{"compound": "BaSrMgP2", "space_group": "Cmc21, No. 36", "system": "temperature: 900, bands: hse06, carriers: electrons, doping: 19", "method": "strained cells' stresses (r²SCAN+rVV10)", "longitudinal elastic modulus (AMSET input) [GPa]": 84}
{"compound": "Ga8O5(BO4)(BO3)3", "space_group": "Cm, No. 8", "method": "strained cells' stresses (r²SCAN)", "longitudinal elastic modulus (AMSET input) [GPa]": 239}
{"compound": "Cu2BeSiTe4", "space_group": "I-42m, No. 121", "method": "strained cells' stresses (r²SCAN+rVV10)", "longitudinal elastic modulus (AMSET input) [GPa]": 104}
{"compound": "GeTe", "space_group": "Pnma, No. 62", "method": "strained cells' stresses (r²SCAN+D4)", "longitudinal elastic modulus (AMSET input) [GPa]": 41}
{"compound": "AgZn2AlTe4", "space_group": "I-42m, No. 121", "method": "strained cells' stresses (r²SCAN)", "longitudinal elastic modulus (AMSET input) [GPa]": 77}
{"compound": "rhombohedral C60 polymer (C)", "method": "strained cells' stresses (r²SCAN+rVV10)", "longitudinal elastic modulus (AMSET input) [GPa]": 110}
{"compound": "AgZn2InS4", "space_group": "I-42m", "method": "strained cells' stresses (r²SCAN)", "longitudinal elastic modulus (AMSET input) [GPa]": 100}
{"compound": "CdBe2Se3", "space_group": "Cc, No. 9", "method": "strained cells' stresses (r²SCAN)", "longitudinal elastic modulus (AMSET input) [GPa]": 115}
{"compound": "TlSbP2S6", "space_group": "P21, No. 4", "method": "strained cells' stresses (r²SCAN+rVV10)", "longitudinal elastic modulus (AMSET input) [GPa]": 36}
{"compound": "CaZn2P2", "space_group": "P-3m1, No. 164", "system": "temperature: 600, bands: hse06, carriers: holes, doping: 19", "method": "strained cells' stresses (r²SCAN)", "longitudinal elastic modulus (AMSET input) [GPa]": 142}
{"compound": "Ba2ZnSb2", "space_group": "Ibam", "method": "strained cells' stresses (r²SCAN+rVV10)", "longitudinal elastic modulus (AMSET input) [GPa]": 63}
{"compound": "CuCdVO4", "space_group": "Cmcm", "method": "strained cells' stresses (r²SCAN+U)", "longitudinal elastic modulus (AMSET input) [GPa]": 167}
{"compound": "BiGa2Se4", "space_group": "P4/nnc, No. 126", "method": "strained cells' stresses (r²SCAN+rVV10)", "longitudinal elastic modulus (AMSET input) [GPa]": 53}
{"compound": "zinc-blende BeTe", "system": "temperature: 600, bands: hse06, carriers: electrons, doping: 19", "method": "strained cells' stresses (r²SCAN+rVV10)", "longitudinal elastic modulus (AMSET input) [GPa]": 118}
{"compound": "Sr2SbBr", "space_group": "R-3m, No. 166", "system": "temperature: 900, bands: hse06, carriers: holes, doping: 19", "method": "strained cells' stresses (r²SCAN+rVV10)", "longitudinal elastic modulus (AMSET input) [GPa]": 48}
{"compound": "Sc2MoO6", "space_group": "P321, No. 150", "system": "temperature: 900, bands: hse06, carriers: electrons, doping: 19", "method": "strained cells' stresses (r²SCAN+U)", "longitudinal elastic modulus (AMSET input) [GPa]": 263}
{"compound": "Sr2BiScO6", "space_group": "P21/c, No. 14", "method": "strained cells' stresses (r²SCAN+rVV10)", "longitudinal elastic modulus (AMSET input) [GPa]": 250}
{"compound": "Ca2P2Se6", "space_group": "P21/c, No. 14", "system": "temperature: 600, carriers: electrons, doping: 19", "method": "r2SCAN meta-GGA", "longitudinal elastic modulus (AMSET input) [GPa]": 57}
{"compound": "BaLaCuTe3", "space_group": "Pnma, No. 62", "method": "strained cells' stresses (r²SCAN+rVV10)", "longitudinal elastic modulus (AMSET input) [GPa]": 63}
{"compound": "SrSCl", "space_group": "Immm, No. 71", "method": "strained cells' stresses (r²SCAN+U)", "longitudinal elastic modulus (AMSET input) [GPa]": 51}
{"compound": "HgBe2Se3", "space_group": "Cc, No. 9", "method": "strained cells' stresses (r²SCAN)", "longitudinal elastic modulus (AMSET input) [GPa]": 115}
{"compound": "Ba3ThTe7", "space_group": "Imm2", "method": "strained cells' stresses (r²SCAN+rVV10)", "longitudinal elastic modulus (AMSET input) [GPa]": 56}
{"compound": "K2GeP2", "space_group": "Ibam, No. 72", "method": "strained cells' stresses (r²SCAN+rVV10)", "longitudinal elastic modulus (AMSET input) [GPa]": 45}
{"compound": "MgBe2Te3", "space_group": "Cmc21, No. 36", "system": "temperature: 900, carriers: electrons, doping: 19", "method": "strained cells' stresses (r²SCAN+rVV10)", "longitudinal elastic modulus (AMSET input) [GPa]": 88}
{"compound": "CsBi5S8", "space_group": "C2/m", "method": "strained cells' stresses (r²SCAN+rVV10)", "longitudinal elastic modulus (AMSET input) [GPa]": 56}
{"compound": "Ba2InO3Cl", "space_group": "P4/nmm, No. 129", "system": "temperature: 600, bands: hse06, carriers: holes, doping: 19", "method": "strained cells' stresses (r²SCAN)", "longitudinal elastic modulus (AMSET input) [GPa]": 120}
{"compound": "YNbNi2Sn2", "space_group": "R3m, No. 160", "method": "strained cells' stresses (r²SCAN)", "longitudinal elastic modulus (AMSET input) [GPa]": 206}
{"compound": "Ag3TaS4", "space_group": "P-43m", "method": "strained cells' stresses (r²SCAN)", "longitudinal elastic modulus (AMSET input) [GPa]": 38}
{"compound": "Zn2TeSe", "space_group": "R3m, No. 160", "method": "strained cells' stresses (r²SCAN)", "longitudinal elastic modulus (AMSET input) [GPa]": 92}
{"compound": "orthorhombic perovskite CaZrS3", "method": "strained cells' stresses (r²SCAN+rVV10)", "longitudinal elastic modulus (AMSET input) [GPa]": 132}
{"compound": "Cu2GaBS4", "space_group": "I-4, No. 82", "method": "strained cells' stresses (r²SCAN+rVV10)", "longitudinal elastic modulus (AMSET input) [GPa]": 172}
{"compound": "Fe3Al2Si3", "space_group": "P-1, No. 2", "method": "strained cells' stresses (r²SCAN)", "longitudinal elastic modulus (AMSET input) [GPa]": 364}